* methylated a-SiO₂ representing SiOCH, with surface densities of 2.8 nm⁻² for Si-CH₃ and 1.4 nm⁻² for OH, reaction O-H* + IMe → O* and (IMe·H)* (IMe = 1,3-dimethylimidazol-2-ylidene), A = 1.45 nm² per cell: optB88-vdW//r²SCAN+rVV10 (remark: r2SCAN+rVV10 missed its lab check on barriers; one patch of a glass that a learned potential made; the slab may have a lower form) activation barrier (from the adsorbed state) -0.01 eV, transition-state energy (relative to the separated reactants) -1.44 eV
* amorphous Al₂O₃ surface with OH groups at a density of 7.2 nm⁻², following the adsorption step Ru(DMBD)(CO)₃ → Ru(DMBD)(CO)₂* + CO, reaction Ru(dmbd)(CO)2* + H2 → Ru(dmbd)(CO)(H2)* + CO (with the co-reactant's H-H bond parted), A = 1.11 nm² per cell: rev-vdW-DF2//r²SCAN+rVV10 (remark: not checked against measurements; one patch of a glass that a learned potential made; the slab has a lower form) activation barrier (from the adsorbed state) 1.72 eV, transition-state energy (relative to the separated reactants) 1.62 eV, reaction energy (from the separated reactants to the adsorbed products) 1.10 eV, reaction energy (from the separated reactants to the separated products) 1.40 eV, desorption energy of the gaseous product 0.30 eV
* bare Cu(111) surface, reaction AlMe2(OiPr) → AlMe(OiPr)* + Me* (AlMe2(OiPr) = isopropoxodimethylaluminium), A = 0.88 nm² per cell: optB88-vdW//r²SCAN+rVV10 (remark: r2SCAN+rVV10 missed its lab check on barriers) activation barrier (from the adsorbed state) 0.50 eV, transition-state energy (relative to the separated reactants) -0.79 eV
* bare Si(001)-2×1 slab with Ge substituted for all Si in the three topmost layers, reaction Si2H6(g) → Si2H5* + H* (dissociative adsorption) at the two atoms of one dimer (bare Ge and bare Ge), A = 2.36 nm² per surface cell: rev-vdW-DF2//r²SCAN+rVV10 (remark: r2SCAN+rVV10 missed its lab check on barriers) activation barrier (from the adsorbed state) 0.63 eV, transition-state energy (relative to the separated reactants) 0.17 eV, reverse barrier 1.51 eV, overall barrier (largest rise from any state to a later one) 0.63 eV
* silicon (100) surface in the 2×1 reconstruction with one chlorine atom at each end of every dimer, etch step (*Si)2(*SiCl)SiCl + H2O(g) → (*Si)2SiCl(OH) + *SiHCl (H2O breaking the Si-Si dimer bond), simulation cell of 1.18 nm²: r²SCAN+rVV10 (remark: this method missed its lab check on barriers) activation barrier (from the adsorbed state) 1.34 eV, transition-state energy (relative to the separated reactants) 1.17 eV, reverse barrier 1.45 eV, overall barrier (largest rise from any state to a later one) 1.34 eV
* clean (1̄11)-oriented slab of monoclinic HfO₂, ligand transfer O* + Hacac → O-H* + acac*, which hands acac to a top Hf atom (originally bonded to 6 O), surface area of 1.31 nm² per cell: r²SCAN+rVV10 (remark: not checked against measurements; no saddle was found; the barrier from the intact adsorbed state is unknown) activation barrier (from the start of the path) 0.00 eV
* amorphous Si₃N₄ surface with 4.3 NH₂ nm⁻² and 4.3 NH nm⁻², reaction N-H* + PH2(tBu) → N-PH2* + isobutane (PH2(tBu) = (tert-butyl)phosphine), A = 1.16 nm² per cell: rev-vdW-DF2//r²SCAN+rVV10 (remark: r2SCAN+rVV10 missed its lab check on barriers; its edge-sharing tetrahedra may be unusually reactive; one patch of a glass that a learned potential made; the slab has a lower form) activation barrier (from the adsorbed state) 2.55 eV, transition-state energy (relative to the separated reactants) 2.08 eV
* bare Mo(110) surface, reaction C6H17N2Si* + H2O → SiMe2(NMe2)2 + OH* at a full inhibitor layer of bis(dimethylamino)dimethylsilane (bound by SiMe2(NMe2)2 → SiC6H17N2* + ½ H2; 2.0 per nm²), A = 1.54 nm² per cell: r²SCAN+rVV10 (remark: this method missed its lab check on layers' densities and losses; includes a rearrangement of the surface) activation barrier (from the adsorbed state) 0.65 eV
* Al(111) with 5.4 Cl per nm² on its terrace, etch step *AlCl2 + *Cl → AlCl3(g) (the Al is an adatom, and takes Cl from the terrace), 1.10 nm² cell: rev-vdW-DF2//r²SCAN+rVV10 (remark: not checked against measurements) activation barrier 0.11 eV, overall barrier (largest rise from any state to a later one, desorption included) 1.01 eV
* hydroxylated ZrO₂(1̄11) in the monoclinic phase, with 4.5 bridging OH/nm², reaction O-H* + butanal → O-(butanal·H)*, A = 1.33 nm² per cell: ωB97M-V//r²SCAN+rVV10 (remark: r2SCAN+rVV10 missed its lab check on barriers; includes a rearrangement of the surface) activation barrier (from the adsorbed state) 0.75 eV
* bare Ru(0001), reaction HfCp2Cl2 → C10H9Cl2Hf* + H* (by C-H scission; HfCp2Cl2 = dichlorobis(cyclopentadienyl)hafnium), 1.01 nm² cell: RPBE//r²SCAN+rVV10 (remark: r2SCAN+rVV10 missed its lab check on barriers; a higher saddle may lie on the way; a lower path may exist; other bonds change too) activation barrier (from the adsorbed state) 0.32 eV, transition-state energy (relative to the separated reactants) 1.22 eV, largest barrier from a minimum on the path itself 0.14 eV
* clean Ge(001)-(2×1) surface, ε_xx = ε_yy = +1.5%, reaction GeH4(g) → GeH3* + H* (dissociative adsorption) at the two atoms of one dimer (bare Ge and bare Ge), A = 2.64 nm² per surface cell: rev-vdW-DF2//r²SCAN+rVV10 (remark: r2SCAN+rVV10 missed its lab check on barriers) activation barrier (from the adsorbed state) 0.63 eV, transition-state energy (relative to the separated reactants) 0.32 eV, reverse barrier 1.63 eV, overall barrier (largest rise from any state to a later one) 0.63 eV
* fluorinated anatase TiO2(001), with 4.7 terminal F per nm², etch step *TiF + *O + HF(g) + H2O(g) → *TiF-F + *O-H + H2O(g) (HF splitting its H-F bond over TiF and O, with H2O as the proton's relay), 1.28 nm² cell: HSE06-D3(BJ)//r²SCAN+rVV10 (remark: not checked against measurements; a barrierless path may exist; a higher saddle may lie on the way; the saddle covers only a later part of the step) activation barrier (from the start of the path) 0.06 eV, transition-state energy (relative to the separated reactants) -1.05 eV, overall barrier (largest rise from any state to a later one, desorption included) 0.70 eV
* 4H-SiC(0001̄) with H on all other sites, reaction H(g) + CH3* → CH2* + H2(g) (abstraction by a radical) at a surface C atom, with an H-terminated C neighbour, 0.98 nm² supercell: ωB97M-V//r²SCAN+rVV10 (remark: r2SCAN+rVV10 missed its lab check on barriers) activation barrier (from the adsorbed state) 0.31 eV, transition-state energy (relative to the separated reactants) 0.34 eV, reverse barrier (from the adsorbed products) 0.66 eV, overall barrier (largest rise from any state to a later one, desorption included) 0.34 eV
* fluorinated (101̄0) facet of wurtzite-phase ZnO carrying 11.9 F per square nanometre, ligand transfer F* + SiCl4 → Cl* + SiFCl3, which hands Cl to a top Zn atom (originally bonded to 4 F and 1 O; already with 1 Cl in place of as many F), surface area of 1.34 nm² per cell: r²SCAN+rVV10 (remark: this method missed its lab check on barriers; the surface is metastable, as it has a lower form) activation barrier (from the adsorbed state) 0.57 eV, transition-state energy (relative to the separated reactants) 0.03 eV, reverse barrier (from the adsorbed products) 1.54 eV, overall barrier (largest rise from any state to a later one, desorption included) 0.57 eV
* W(110) with 8.0 F per nm² on its terrace, etch step *WOF2 + *F → WOF3(g) (the W is an adatom, and takes F from the terrace), 1.13 nm² cell: RPBE//r²SCAN+rVV10 (remark: not checked against measurements; a higher saddle may lie on the way; the saddle may be that of another motion) activation barrier 0.35 eV, reverse barrier (from the adsorbed products) 0.54 eV